Cu2Co2TiSnSe8 [C2/m]
functional: DFT (PBEsol)
remark: doubtful: the cell and its end members may not have kept one structure
energy of mixing from CuCoSnSe4 and CuCoTiSe4 in the Imma structure: 9.331 meV/atom